Calculated properties

Fe2Rh8PtAuGa4 (I4/mmm) was studied in PET-OMat-S (machine-learned potential), where its transverse wave speed cT in a polycrystalline solid equals 2.135 km/s and its θD from elastic constants equals 295.1 K.
A neutral C vacancy in YC3O6H3 (R3m) (26-atom cell, from the pure elements) was studied in HSE06 hybrid DFT, where its E_f equals 4.9 eV.
Within vdW-DF3-opt1, a Heusler ScPd2In(110) slab (Fm-3m, no. 225) (d_slab = 4.6 Å) (remark: doubtful: it includes the strain energy of another functional's geometry) is found to have a surface energy σ of 1.3 J/m2.
MgHg2S3 (Imm2) was studied in HSE06 hybrid DFT, where its calculated band-gap energy equals 1.5 eV.
an orthorhombic ZnInNO(100) slab (Pca2_1, no. 29) (d_slab = 14.7 Å) was studied in r2SCAN meta-GGA, where its ionization potential equals 5.5 eV.
The neutral Ga vacancy (V_Ga) in tetragonal Ni5Cu2Ga (I4/mmm, no. 139) (supercell of 32 atoms) was studied in r2SCAN meta-GGA, where its average outward relaxation of the first-neighbor shell around the defect equals -0.055 Å and its max. displacement of host atoms equals 0.063 Å.
Zr4InSiC2 (P-6m2) was studied in r2SCAN meta-GGA, where its lattice parameter along the a axis equals 3.347 Å, its c equals 14.28 Å, its mass density equals 6.377 g/cm3, its average nearest-neighbour interatomic distance equals 2.480 Å and its closest atom–atom distance equals 2.291 Å.
Within HSE06 hybrid DFT, Cr substituting for Al in Ta2AlC MAX phase (P63/mmc) (1 in 8) (remark: doubtful) is found to have a total magnetization of the cell of 3.683 μB.
a tetragonal MnNiCu2(100) slab (I4/mmm, no. 139) (d_slab = 3.5 Å) was studied in HSE12s, where its density of states within about 0.2 eV of the Fermi energy equals 0.270 states/eV per atom, its spin polarization around the Fermi energy equals -8.28 % and its largest on-site spin moment equals 4.413 μB.
Ti4AlCNO (Imm2) was studied in r2SCAN meta-GGA, where its calculated band-gap energy equals 0.0 eV.
Within N12, NiAs-type BaO (P63/mmc) is found to have a calculated largest energy gap near the Fermi level of 2.622 eV and a calculated E_gap (HOMO-LUMO) of 2.622 eV. In the lab, BaO (rocksalt, Fm-3m) shows a band gap of 4.0 eV.
Ta substituting for Zr (Ta_Zr) in monoclinic ordered MgZr0.5Ti0.5N2 (P2/m, no. 10) (1 out of 4) was studied in HSE06 hybrid DFT (remark: doubtful: it includes the strain energy of another functional's geometry), where its ΔE_sub equals 0.8 eV.
Within DFT (PBEsol), a tetragonal Rh4Pt5Zn(110) slab (P4/mmm, no. 123) (d_slab = 5.8 Å) is found to have a work function of 5.4 eV.
The neutral Ru vacancy (V_Ru) in tetragonal YRuIn5 (P4/mmm, no. 123) (supercell of 28 atoms) was studied in r2SCAN meta-GGA, where its average outward relaxation of the first-neighbor shell around the defect equals -0.042 Å and its max. displacement of host atoms equals 0.043 Å.
A neutral interstitial Xe atom (Xe_i) in orthorhombic Rb3TaS2Se2 (Fmm2, no. 42) (supercell of 32 atoms) was studied in HSE06 hybrid DFT, where its calculated largest energy gap near the Fermi level equals 3.264 eV and its calculated E_gap (HOMO-LUMO) equals 3.264 eV.
orthorhombic Ir3Zn2Ga (Cmmm, no. 65) was studied in OFR2 (remark: doubtful: it includes the strain energy of another functional's geometry), where its formation energy equals -0.3 eV per atom.
Within r2SCAN+SOC, Lu substituting for Pt (Lu_Pt) in hexagonal PtSn (1 out of 16) is found to have a density of states within about 0.4 eV of the Fermi energy of 0.409 states/eV per atom.
PbFCl-type BaFI was studied in DFT (PBEsol), where its calculated minimum direct energy gap equals 3.760 eV.
a tetragonal PtPd3Ni4(100) slab (I4/mmm, no. 139) (d_slab = 7.5 Å) was studied in r2SCAN meta-GGA, where its density of states within about 0.2 eV of the Fermi energy equals 0.978 states/eV per atom, its spin polarization around the Fermi energy equals -68.46 % and its largest on-site spin moment equals 1.138 μB.
monoclinic Pt5NiGe3 (Cm, no. 8) was studied in mBEEF, where its density of states within about 0.4 eV of the Fermi energy equals 0.278 states/eV per atom.
Within optB86b-vdW, KBaMo6Te6 (P-6) (remark: doubtful: it includes the strain energy of another functional's geometry) is found to have an enthalpy of mixing ΔH_mix from the P63/m end members BaMo3Te3 and KMo3Te3 of -6.301 meV per atom.
A neutral Pb vacancy (site 1 of 2) in Pb2CdSnTe4 (R3m) (32-atom cell) was studied in r2SCAN meta-GGA, where its average outward relaxation of the first-neighbor shell around the defect equals -0.012 Å and its max. displacement of host atoms equals 0.379 Å.
Within HSE06 hybrid DFT, a neutral Br-on-Pb antisite (Br_Pb) (site 2 of 2) in rhombohedral ordered K0.5Na0.5PbBr3 (R3, no. 146) (supercell of 30 atoms) is found to have a calculated largest energy gap near the Fermi level of 2.444 eV and a calculated E_gap (HOMO-LUMO) of 0.000 eV.
Within vdW-DF-cx, Au substituting for Al (Au_Al) in chalcopyrite copper aluminum disulfide (I-42d, no. 122) (1 out of 8) is found to have a largest on-site spin moment of 0.000 μB.